Calculated properties

ditantalum nitride (Ta2N) in #162, substitutional Fe on the N site (FeN), lowest-energy inequivalent site, rich limits bounded by the elemental phases or spontaneous vacancy formation, competing compounds not considered
functional: optB86b-vdW on r2SCAN geometries
remark: not checked against measurements
solution energy (Ta-rich, Fe from bulk Fe): 3.01 eV
solution energy (N-rich, Fe from bulk Fe): 6.10 eV

HCOOH(ads) → HCOO(ads) + H(ads) on Ir(211) at a F precoverage of 12.8 nm⁻², surface cell area 1.09 nm²
functional: harmonic transition-state theory on RPBE//rev-vdW-DF2
remark: the barrier may be too high, as the path starts above the reactants' lowest state; the layer rearranges into a higher form than its reference, and a lower one may exist
log10 of the forward rate constant in s⁻¹ (200 °C): -13.9
log10 of the forward rate constant in s⁻¹ (300 °C): -9.2
log10 of the forward rate constant in s⁻¹ (400 °C): -5.9
log10 of the backward rate constant in s⁻¹ (300 °C, per site at unit coverages): 3.1
log10 of the reaction probability per collision from the gas (300 °C, if the layer doesn't block it): -25.0

corundum (alumina), substitutional Cd on the Al site (CdAl), charge +1, spin 1, about C3 symmetry, nucleus: O with 3 Al at 1.84 to 1.96 Å and 1 Cd at 2.04 Å, 2.8 Å from the atom with the most spin, mean of 3 alike
functional: r2SCAN on HSE06 geometries
remark: in a test radical the isotropic part was over 25% off the all-electron value
isotropic ¹⁷O hyperfine coupling a: -17.6 MHz
axial ¹⁷O hyperfine coupling b (A∥ = a + 2b): -18.8 MHz

B-niobium pentoxide in #15, Ni interstitial (Ni_i), each chemical potential set to the energy per atom of the pure element
functional: r2SCAN with HSE06 band edges
remark: a lower state may be missing; not checked against measurements
formation energy with Fermi level in mid gap: -1.77 eV
most stable charge with Fermi level in mid gap: 2 e

hydrogen interstitial in a-SnO2
functional: HSE06 (relaxed in HSE06) + transition-state theory with r2SCAN prefactors
remark: a learned potential made the glass; the activation energy is too high, to judge by measurements on In-Ga-Zn oxides
standard deviation over samples of the activation energy of the defect's diffusivity (charge +1, 100 to 400 °C): 0.19 eV

dangling bond on an N atom bonded to three Ga, near the Al2SiO5–GaN(0001) interface, 1.1 Å into the GaN from interface 2, the N face, (000-1), of GaN against Al2SiO5, total charge +1, reaction: among the atoms of N-H + H on an anion, a step that breaks N-H and O-H and forms N-H and O-H
functional: r2SCAN + transition-state theory with a kT/h prefactor
remark: one path at one site in one model; a more direct path may be much lower; the reactants have a lower arrangement; not checked against measurements
log10 of the zero-point-corrected forward rate per second (at 125 °C): -7.6
log10 of the zero-point-corrected forward rate per second (at 400 °C): 1.0

GaN(0001) with 0.75 ML Cl (relative to top-layer Ga), ligand transfer Cl* + H(Me2amd) → Me2amd* + HCl (Me2amd = N,N'-dimethylacetamidinate), which hands Me2amd to a top Ga atom (originally bonded to 3 N and 2 Cl), 1.05 nm² surface cell
functional: rev-vdW-DF2//r2SCAN+rVV10
remark: r2SCAN+rVV10 missed its lab check on barriers; a higher saddle may lie on the way; a lower path may exist; includes a rearrangement after desorption; the polar slab has an unscreened field; the saddle may be that of another motion
overall barrier (largest rise from any state to a later one, desorption included): 1.70 eV

β-gallium oxide, complex formed by a Ga monovacancy and substitutional F on the O site (VGa–FO), CN(Ga site) = 4 O at 1.84 Å on average, CN(O site) = 3 Ga at 1.91 Å on average, total moment 2 μ_B in the 0 charge state and 1 μ_B in the -1 charge state
functional: r2SCAN
remark: the host also self-traps holes; such energies were too low in their lab check
vertical photoionization energy (hole release from charge 0): 1.52 eV

amorphous In-Ga-Zn oxide (In:Ga:Zn = 1:3:6), O vacancy holding one H (charge 0; as H on metal; the missing O was bonded to 2 Ga and 2 Zn; nearest metals Ga at 1.8 Å, Ga at 2.1 Å, Zn at 2.5 Å, Zn at 2.9 Å and Zn at 2.9 Å)
functional: HSE06 on r2SCAN geometries
remark: not checked against measurements; a learned potential made the glass; this form is never the stable one in HSE06
standard deviation of the whole ESR pattern from In, Ga and H hyperfine splittings: 77.2 mT
standard deviation of the whole ESR pattern from In, Ga and H hyperfine splittings (without the nucleus that adds most): 51.1 mT
participation ratio of the spin (as a share of a cell of about 150 atoms): 0.053

dissociation of adsorbed SiH2I2 into adsorbed SiHI2 and H on Co/Si-terminated CoSi(100) at a preadsorbed Si coverage of 13.7 nm⁻², surface cell area 1.17 nm²
functional: harmonic transition-state theory on rev-vdW-DF2
remark: this method missed its lab check on clean surfaces' barriers
log10 of the forward rate constant in s⁻¹ (200 °C): 9.5
log10 of the forward rate constant in s⁻¹ (300 °C): 10.1
log10 of the forward rate constant in s⁻¹ (400 °C): 10.4
log10 of the backward rate constant in s⁻¹ (300 °C, per site at unit coverages): 1.5
log10 of the reaction probability per collision from the gas (300 °C): -1.7

monoclinic hafnium oxide in #14, complex formed by a Cu interstitial and substitutional Sr on the Hf site (Cu_i–Sr_Hf), charge +2, spin 1/2, about C1 symmetry, nucleus: O with 1 O at 2.09 Å and 4 Hf at 2.15 to 2.45 Å, 2.09 Å from the atom with the most spin
functional: r2SCAN on HSE06 geometries
quadrupole coupling eQVzz/h of ¹⁷O: -5.67 MHz
net spin on the atom (in its Voronoi cell): 0.389 electrons

amorphous In-Ga-Zn-O (In:Ga:Zn = 5:1:6), O atom (bonded to 3 In and 1 Zn; 3.17 Å from the defect) at an O vacancy with one H 2.0 Å away (charge -1; as H on metal; the missing O was bonded to 1 In, 1 Ga and 1 Zn; the metals nearest to the vacant site are Zn at 1.6 Å, Ga at 1.7 Å, In at 2.3 Å, Zn at 3.4 Å and In at 3.4 Å)
functional: r2SCAN
remark: such values missed their lab check; a learned potential made the glass; it may ionize in a larger cell; metals trap two of the electrons, and in HSE06 such forms are almost never as stable as charge +1
quadrupole coupling C_Q of ¹⁷O: 1.94 MHz
field-gradient asymmetry η: 0.74

O/TiN(100) at a coverage of 11.2 atoms/nm² on the initially bare surface, recoil ejection of O from the surface, outermost surface O, 2-fold coordinated to Ti, one run after a 10.04 eV kick straight out along the normal, lateral cell area 0.71 nm², 0 K
functional: r2SCAN molecular dynamics
force pulling the O back (at 5.01 fs): 4.75 eV/Å
force pulling the O back (at 10.73 fs): 5.72 eV/Å
force pulling the O back (at 16.65 fs): 3.28 eV/Å
force pulling the O back (at 25.47 fs): 2.23 eV/Å
force pulling the O back (at 36.48 fs): 1.40 eV/Å
force pulling the O back (at 49.93 fs): 0.67 eV/Å

hexagonal boron nitride, complex formed by substitutional Si on the B site and substitutional Al on the B site (SiB–AlB), at the measured lattice, charge 0, spin 1/2, about C1 symmetry, nucleus: N with 1 B at 1.41 Å, 1 Si at 1.68 Å and 1 Al at 1.75 Å, 1.68 Å from the atom with the most spin
functional: HSE06
net p spin on the atom (in its PAW sphere): 0.061 electrons

the aqueous equilibrium [Ru(C2H8N2)(H2O)4]²⁺ ⇌ [Ru(C2H8N2)(OH)(H2O)3]⁺ + H⁺, ligand, in any protonation state: ethylenediamine
functional: ωB97M-V/C-PCM//B3LYP-D4 with no outer waters and a literature proton hydration energy
remark: the same calculation in ωB97M-V/SMD missed its lab check
pKa at 25 °C: 10.2

O_i point defect near the interface of a-HfO2 on a-SiO2, amorphous SiO2 layer, 4.0 Å away from interface 1, bonded to 2 oxygen when the charge is +2 and to 3 hafnium when it is -2
functional: HSE06
remark: one site in one model; the defect moves or rebonds away from this site; its depth differs with its charge; this method missed its lab check
effective correlation energy U (charge +1): 0.29 eV
effective correlation energy U (charge 0): 0.87 eV

ordered Hf0.5Zr0.5O2 in #7, complex formed by an O monovacancy and substitutional Mg on the Hf site (VO–MgHf), 2Hf+1Zr-coordinated O site (mean 2.11 Å), net spin polarization 1 μB in the +1 charge state and 0 μB in the 0 charge state
functional: HISS
remark: one charge is never the lowest (negative U)
mass-weighted displacement ΔQ between the charge states (+1/0): 2.83 amu^½ Å
largest displacement of an atom between the charge states (+1/0): 0.19 Å

O vacancy close to the SiO2/Si0.25Ge0.75(001) interface, with unstrained Si0.25Ge0.75, 0.1 Å into the Si0.25Ge0.75 from interface 1, total charge 0, reaction: Si-Si + HF → Si-F + H-Si
functional: r2SCAN+rVV10
remark: one path at one site in one model; an end point may not be fully relaxed; the path dips below its start; not checked against measurements
energy of the initial state relative to the neutral site alone and HF in the gas: -0.34 eV

aqueous cleavage of the Si-H bond of SiH2(NH2)-H (a cluster model of hydrogen-rich nitride or polysilazane) by water, 3 additional explicit water molecules, pure water, associative mechanism
functional: ωB97M-V/SMD//B3LYP-D4
remark: this method missed its lab check; the change with temperature is unreliable; probably overstates the barrier, as another protonated group would leave first
Gibbs energy barrier at 80 °C (largest rise from the reactants or any minimum reached first): 104.3 kJ/mol
log10 of the Eyring rate per bond in s⁻¹ (80 °C, in pure water): -2.6
Gibbs energy barrier at 160 °C (largest rise from the reactants or any minimum reached first): 111.4 kJ/mol
log10 of the Eyring rate per bond in s⁻¹ (160 °C, in pure water): -0.5

second intermediate in the aqueous cleavage of the Si-Si bond of Si(OH)3-Si(OH)3 (a cluster model of silicon) by F⁻, 3 further explicit waters, etchant at 1 mol/L, associative path; at this point: with the bond broken and a new group on the center
functional: B3LYP-D4/C-PCM
Si-Si distance (bond to the leaving group): 4.724 Å
Si-F distance (new bond): 1.615 Å
angle between the new bond and the bond to the leaving group: 154 degrees

gas-phase ion-pair formation e⁻ + MnCp(CO)(CNMe) → MnCp(CO)⁺ + CNMe⁻ (as loosely held pieces) + e⁻, CNMe: methyl isocyanide
functional: B2GP-PLYP-D3(BJ)//ωB97X-D3(BJ)
remark: not checked against measurements; a ground state's spin is unsure; spin-contaminated
thermochemical threshold energy at 0 K: 7.28 eV

single Bi adatom at a densely packed step edge of Mo(110)
functional: transition-state theory on r2SCAN+rVV10
remark: this method missed its lab check on barriers; the slab's magnetism may be an artefact
rate per path of hopping along the step's foot (25 °C): 43000 s⁻¹
rate per path of hopping along the step's foot (100 °C): 1.4e+06 s⁻¹
rate per path of hopping along the step's foot (250 °C): 7e+07 s⁻¹
rate per path of hopping along the step's foot (400 °C): 6.2e+08 s⁻¹

HfF4(100) with a single HfF4 unit added, ligand transfer F* + HCl → Cl* + HF, which hands Cl to the added Hf atom (originally bonded to 6 F), 1.52 nm² surface cell
functional: ωB97M-V//r2SCAN+rVV10
remark: r2SCAN+rVV10 missed its lab check on barriers; a more strongly bound state lies off this path
overall barrier (largest rise from any state to a later one, desorption included): 0.75 eV

Si0.5Ge0.5(100) with Si–OH and Ge–H on every dimer, alternating between the two sides of the row, etch step (*Ge)2(*GeH)Si(OH) + HF(g) + HF(g) → (*Ge)(*GeH)SiF(OH) + *GeH + HF(g) (HF breaking the Si-Ge back bond, with a second HF as the proton's relay), Si site with initial bond lengths Si-O 1.66 Å and Si-Ge 2.39, 2.39, 2.46 Å, breaking the 2.39 Å bond, 1.22 nm² cell
functional: transition-state theory on HSE06-D3(BJ)//r2SCAN+rVV10
remark: r2SCAN+rVV10 missed its lab check on barriers; one random arrangement of the alloy
log10 of the rate constant of crossing the barrier in s⁻¹ (from the adsorbed state, 25 °C): -12.9
log10 of the rate constant of crossing the barrier in s⁻¹ (from the adsorbed state, 250 °C): -1.9
log10 of the rate constant of crossing the barrier in s⁻¹ (from the adsorbed state, 600 °C): 3.9

bare (0001)-oriented cobalt surface, C atom (bonded to H and 2 C, and to 2 Co of the surface; one of 2 alike) of intact adsorbed RuCp2, adsorbed at a surface density of 1.19 × 10¹⁴ per cm²
functional: r2SCAN ΔSCF on r2SCAN+rVV10 geometries
remark: its lab check passed, but had no case like this; partly dissociated, with a bond stretched by over 18%; at best metastable, as a reacted form is lower
core-level C 1s binding energy (from the Fermi level, calibrated to one measured line): 284.26 eV

interstitial Si near the interface of HfO2/SiO2 on Si(001), 1.3 Å into the amorphous HfO2 from interface 2, the first interface of SiO2 with HfO2, bonded to 1 Hf + 3 O at charge +2, bonded to 3 O + 1 Si at charge 0
functional: HSE06
remark: one site in one model; one charge is only metastable; includes a wider rearrangement of the stack; its depth differs with its charge; this method missed its lab check; includes rebonding
mass-weighted displacement ΔQ between the charge states (+1/0): 23.1 amu^½ Å

gas-phase oxygen transfer Rh(C2H4)2(acac) + N2O → RhO(C2H4)2(acac) + N2, acac: acetylacetonate
functional: transition-state theory with Eckart tunneling on ωB97M-V//ωB97X-D3(BJ)
remark: this method missed its lab check on rates; needs a change of spin, so may be far slower; a far lower saddle may exist
log10 of the rate constant in cm³ molecule⁻¹ s⁻¹ (100 °C, triplet path, high-pressure limit): -37.1
log10 of the rate constant in cm³ molecule⁻¹ s⁻¹ (200 °C, triplet path, high-pressure limit): -31.8
log10 of the rate constant in cm³ molecule⁻¹ s⁻¹ (300 °C, triplet path, high-pressure limit): -28.4
log10 of the rate constant in cm³ molecule⁻¹ s⁻¹ (400 °C, triplet path, high-pressure limit): -25.9

Ta4N5 in #87, Ni diffusing interstitially
functional: r2SCAN
remark: not checked against measurements
migration barrier (along [001]): 4.83 eV
upper bound on the migration barrier (in all three dimensions): 4.86 eV
solution energy at the highest saddle (against bulk Ni): 7.01 eV

thermal ALD of Ni on Ni(111) from NiCl2, then AlH3(N(CH3)3), doses: 10 Pa for 2 s then 100 Pa for 10 s, with 5 s purges
functional: a mean-field microkinetic model on optB88-vdW//rev-vdW-DF2 (worse than guessing on published processes)
remark: this model missed its lab check; growth may be false or begin too cold, as the functionals may put it too far downhill; some by-products' volatility is assumed; the cycles deposit an excess of the co-reactant's metal, off the film's composition, with solid C favoured; the co-reactant alone keeps depositing its own metal; the outcome rests on a by-product's vapour pressure, which is very unsure
net Ni growth per cycle (200 °C): 4.5 atoms/nm²

the reaction MoOCl4* → MoCl4* + O* on Si-terminated Mo3Si(110) precovered with 5.2 I per nm², 1.35 nm² cell
functional: r2SCAN+rVV10//rev-vdW-DF2
remark: the same calculation in rev-vdW-DF2 missed its lab check on clean surfaces' barriers; the layer rearranges into a higher form than its reference, and a lower one may exist; it binds differently on the clean surface
energy of the transition state less that on the clean surface, both relative to the gas: 2.07 eV

amorphous In-Zn mixed oxide with a molar In-to-Zn ratio of 1:5, Zn atom (bonded to 4 O at 1.88 to 2.17 Å) (the higher in coupling of 2 such), defect-free quenched configuration #4
functional: r2SCAN with semicore states
remark: such values missed their lab check; a learned potential made the glass
quadrupole coupling C_Q of ⁶⁷Zn: 42.4 MHz

diamond cubic silicon, complex formed by substitutional Te and substitutional Bi (TeSi–BiSi), charge 0, spin 1/2, about C3v symmetry, nucleus: Si with 4 Si at 2.36 Å, 4.48 Å from the atom with the most spin, mean of 3 alike, the lower in isotropic coupling's size of 2 such
functional: r2SCAN on HSE06 geometries
remark: probably depends on the cell's size; the isotropic part lacks core polarization
isotropic ²⁹Si hyperfine coupling a: -14.0 MHz
axial ²⁹Si hyperfine coupling b (A∥ = a + 2b): -0.14 MHz